Calculated properties

compound; space group; functional; remark; E_form [eV/atom]
ZrAuAl; P6_3mc; DFT (LDA); -; -0.70
ordered Mg0.2Cd0.8S; R3m; DFT-HSE06; -; -0.94
Au2AgCu2Sn; P-4m2; DFT-HSE06; -; 0.14
Tl3TeBr; C2/m; r²SCAN+SOC; doubtful: it includes the strain energy of another functional's geometry; -0.52
TaRhNiAu; I-4m2; DFT-HSE06; -; -0.37
TaV2C; Cmcm; AM05; doubtful: it includes the strain energy of another functional's geometry; -0.42
NaHTe; C2; PET-OMAD-S (machine-learned potential); -; -0.35
CaAlNi4; F-43m; DFT-HSE06; -; -0.12
Sc4N3; I4/mmm; DFT-r2SCAN; -; -1.86
InSnAs; F-43m; MS-B86bl; -; 0.21
CaTiPt2Sn; I-4m2; r²SCAN+SOC; -; -0.86
Ti6ZnSn; Pm-3; rVV10; -; -0.15
MgHfZn4; P6/mmm; rev-vdW-DF2; doubtful: it includes the strain energy of another functional's geometry; -0.20
ordered Ba0.5Sr0.5Ta2O6; P2/m; MACE-MPA-0 (machine-learned potential); -; -3.18
Sc2SbBi; P6_3/mmc; BEEF-vdW; -; -0.77
RbZnSb; P6_3/mmc; SevenNet-0+D3(BJ) (machine-learned potential); -; -0.37
ordered W0.5Mo0.5Se0.25S1.75; P1; HSE06+D3(BJ); -; -1.00
WNbSi4; P4/nmm; PET-OMat-S (machine-learned potential); -; -0.38
CaCuSn; P4/nmm; PET-OMat-S (machine-learned potential); -; -0.43
MgCrCl6; R-3; MACE-MPA-0 (machine-learned potential); -; -1.28
Mg3Nb2; R-3m; DFT-HSE06; -; 0.22
PbLa2SnO6; R3; DFT-HSE06; -; -2.41
AgLa2Y; P4/mmm; DFT-PBEsol; -; -0.02
Li3TaSe4; P-43m; PET-OMat-S (machine-learned potential); -; -1.05
CaIrSn; P4/nmm; DFT-PBEsol; -; -0.55
Nb4N3; R-3m; DFT-HSE06; -; -0.97
NaSrBi; F-43m; PET-MAD-S 1.6 (machine-learned potential); -; -0.88
HgMg3S3Se; R3m; DFT-r2SCAN; -; -1.26
YRh4CuGa2; P4/mmm; AM05; doubtful: it includes the strain energy of another functional's geometry; -0.59
Ba9TeSe2; C2/m; DFT-r2SCAN; -; -1.04
CuCdVO4; Cmcm; DFT (LDA); -; -1.78
ordered InP0.6As0.4; I-4m2; DFT (LDA); -; -0.21